gaseous RuO2Br, name: bromodioxoruthenium by ωB97X-D3(BJ) → zero-point energy 0.186 eV
H dopant at a twin boundary on the (21-31) plane of hcp ruthenium, interstitially segregated, 3.21 solute atoms per square nanometre by PBEsol + Landauer transport (remark: the same calculation in r2SCAN missed its lab check on pure metals' clean boundaries; may not be converged) → segregation-induced change in GB specific resistance 0.006 fΩ m², AR 0.773 fΩ m², mean reflection coefficient for electrons 53.8 %, ballistic Landauer conductance per unit area 0.6962 ×10¹⁵ S/m²
bare tungsten(110) versus amorphous SiO2, OH coverage 4.1 nm⁻², initial uptake of Hf(NO3)4 after the inhibitor acetylacetone (enol) (100 Pa; a full layer wherever it stays), P_prec = 10 Pa by transition-state theory on optB88-vdW//r2SCAN+rVV10 (no better than guessing on published processes) (remark: r2SCAN+rVV10 missed its lab check on sticking probabilities; first steps on ideal surfaces, not a film's selectivity; one patch of a glass that a learned potential made; the slab has a lower form; this approach missed its lab check on selectivity; uptake on W(110) may be too high) → log10 of the ratio of the uptake rate on W(110) to that on SiO2 at 250 °C 2.4, log10 of the ratio of the uptake rate on W(110) to that on SiO2 at 350 °C 3.0
low quartz (SiO2), sulfur on the oxygen site paired with tin on the silicon site, charge 0, atom: Sn with 3 O at 1.92 to 1.94 Å and 1 S at 2.31 Å, part of the defect by PBEsol ΔSCF on r2SCAN geometries (remark: such values missed their lab check, which had only other elements) → ΔEB(Sn 3d) relative to Sn_Si (q = 0) -0.33 eV
amorphous InGaZnO4 (a-InGaZnO4), Ga atom (bonded to 4 O; 2.30 Å from the defect) at an O vacancy (charge +2; the missing O was bonded to 1 In, 2 Ga and 1 Zn; nearest metals Ga at 2.3 Å, In at 2.4 Å, Ga at 2.5 Å, Ga at 2.8 Å and Zn at 2.9 Å) by r²SCAN (remark: such values missed their lab check; a learned potential made the glass) → ⁷¹Ga quadrupolar coupling constant C_Q 38.2 MHz, ηQ 0.22
restructured, hydroxylated h-La2O3(0001) surface bearing OH, after OH-to-Cl exchange at 5.0 sites per nm², A = 1.20 nm² per surface cell by rev-vdW-DF2//r2SCAN+rVV10 (remark: a rebuilt layer, which a real surface needn't reach) → ΔE_vac vs. the unmodified surface (referenced to the potential deep in the slab) 2.07 eV
the gas-phase reaction Al(C2H5)2Cl → Al(C2H5) + CH3CH2Cl by ωB97M(2)//PBE0-D3(BJ) (remark: not checked against measurements) → molar reaction enthalpy at 298 K 320.9 kJ mol⁻¹
dissociative electron attachment to gas-phase OsOCl3 yielding O⁻ and OsCl3 by r2SCAN-D4//ωB97X-D3(BJ) (remark: not checked against measurements) → reaction threshold energy from thermochemistry at 0 K 3.95 eV
the gas-phase ion-pair formation e⁻ + GaCl(NEtMe) → Ga(NEtMe)⁺ + Cl⁻ + e⁻ by CCSD(T)//ωB97X-D3(BJ) (remark: not checked against measurements) → reaction threshold energy from thermochemistry at 0 K 6.36 eV
HfZrO4 (Pc), gallium on the hafnium site, polar orthorhombic phase, Hf and Zr in alternate (001) planes, charge -2, spin 1/2, about C1 symmetry, nucleus: Ga with 3 O at 1.96 to 2.12 Å, part of the defect and with the most spin by DD-PBE0 on HSE06 geometries (remark: this charge is never the stable one; the isotropic part lacks core polarization) → A_iso(⁶⁹Ga) 7601 MHz, ⁶⁹Ga anisotropic hyperfine parameter b (A∥ = a + 2b) 37.8 MHz
tetragonal (P42/nmc) ZrO2 co-doped with 6.25 at.% La and 3.12 at.% Mo (cation basis), stress-free, Zr29La2MoO64 SQS supercell, one configuration by HSE06 (remark: not checked against measurements) → orientationally averaged ε∞ 4.73
amorphous In-Ga-Zn oxide (In:Ga:Zn = 1:1:2), O atom (bonded to 1 In and 3 Zn; 3.31 Å from the defect) at interstitial H (charge +1; as a hydroxyl; nearest metals In at 2.5 Å, Zn at 2.5 Å, In at 2.7 Å, In at 2.7 Å and Zn at 2.7 Å) by LAK on r2SCAN geometries (remark: such values missed their lab check; a learned potential made the glass) → C_Q (e²qQ/h) of ¹⁷O 2.21 MHz
aqueous oxidation of the Si-H bond of Si(OSiH3)(SiH3)(OH)-H (a cluster model of silicon with oxygen) by H2O2, stepwise oxidative pathway, 1 M etchant, 3 added explicit waters by DLPNO-CCSD(T)/CBS//B3LYP-D4 plus ωB97M-V/SMD solvation (remark: this method missed its lab check; the change with temperature is unreliable) → log10 of the reaction rate per bond in 1/s from the Eyring equation at 80 °C with 1 M etchant -5.6
Al substituting for Sc at the coincidence interface of Al3Sc(111) with two sheets of graphene, one antisite atom per 0.87 nm², matched at 3:16 surface cells, rotated by 30°, graphene strained by 1.8% and 1.8% by rev-vdW-DF2 (remark: not checked against measurements; an idealized interface, with no sites tried inside the graphene) → lowest segregation energy, referenced to a substitutional site in bulk Al3Sc (negative values favour segregation) -0.86 eV
diamond cubic Si (Fd-3m), substitutional germanium impurity, q = 0 by r²SCAN (remark: such values missed their lab check; one k-point can split like atoms by about 0.3 eV; the frozen core may make Si's shifts 10 to 20% too large) → ΔEB(Si 2p) relative to the perfect crystal (initial state, mean of 4 atoms 2.4 Å from the defect centre) 0.05 eV, ΔEB(Si 2p) relative to the perfect crystal (initial state, mean of 11 atoms 3.9 Å from the defect centre) -0.01 eV
Rh(CH2CHCH2)(CH2CHCH)(ads) on RhAl(110) with Al/Rh termination by rev-vdW-DF2 → Bader net charge Q_ads -1.02 e, Δφ on adsorption at 1.01 nm² per adsorbate -0.85 eV, largest harmonic frequency of the adsorbed species 3118 cm^-1